DFT results

* Rb2MgGeS4 (I-42m): DFT-PBEsol static k value 7.6
* ZrPdAg (#107): DFT-PBEsol cell volume per atom 17.5 Å³/atom